Q: What does GGA-PBEsol give for Ag3 Al2 Cu3 (P-62m, no. 189) (on the lattice of Au3Ag3Al2)?
A: The phonon-limited basal-plane resistivity at 300 K is 16.24 uOhm cm, the phonon-limited electrical resistivity ρ_c at 300 K is 12.03 uOhm cm, the electron-phonon coupling parameter is 0.356 and the mean free path of electrons at 300 K is 11.11 nm.

Task: estimate the r2SCAN meta-GGA result for GeCu3 (P63/mmc).
Answer: phonon-limited basal-plane resistivity at 300 K 8.069 uOhm cm, phonon-limited electrical resistivity ρ_c at 300 K 6.773 uOhm cm, electron-phonon coupling parameter 0.303 and mean free path of electrons at 300 K 13.04 nm

Task: estimate the r2SCAN meta-GGA result for AgNiTe2 (R-3m).
Answer: phonon-limited basal-plane resistivity at 300 K 26.67 uOhm cm, phonon-limited electrical resistivity ρ_c at 300 K 35.72 uOhm cm, electron-phonon coupling parameter 0.706 and mean free path of electrons at 300 K 4.327 nm

Q: What does r2SCAN meta-GGA give for Pd6 Sb1 Sc1 (P4/mmm, no. 123)?
A: The phonon-limited basal-plane resistivity at 300 K is 32.44 uOhm cm, the phonon-limited electrical resistivity ρ_c at 300 K is 41.45 uOhm cm, the electron-phonon coupling parameter is 0.345 and the mean free path of electrons at 300 K is 7.838 nm.